Simulation summary

RPBE ΔSCF on r2SCAN+rVV10 geometries gives a W atom (in ClW; bonded to Cl, and to 4 Mo of the surface) of reacted WCl5 (split into ClW (on Mo) and 4 × Cl (on Mo)) on clean (110) surface of molybdenum (coverage 0.89 per nm²) (remark: its lab check passed, but had no case like this; its calibration, in a metal, may not carry over; other products may be lower; less sure for a transition metal in a compound) a core-level W 4f7/2 binding energy (from the Fermi level, calibrated to one measured line) of 30.95 eV.
r2SCAN ΔSCF on r2SCAN+rVV10 geometries gives a surface W atom (bonded to 10 W, and to C of the adsorbate; 0.1 Å above the adsorbate-free surface's top heavy atom; one of 2 alike) beside the adsorbed product of the step CoCp(CO)2 → Co(C5H5)(CO)* + CO* on bare W(110) (coverage 0.88 per nm²) (remark: its lab check passed, but had no case like this; the product may have lower forms) a core-level W 4f7/2 binding energy (from the Fermi level, calibrated to one measured line) of 31.19 eV, a core-level W 4f7/2 binding-energy shift (relative to the substrate's own line) of -0.20 eV, an initial-state part of the W 4f7/2 shift (relative to the substrate's own line) of -0.16 eV and a final-state (screening) part of the W 4f7/2 shift (relative to the substrate's own line) of -0.04 eV.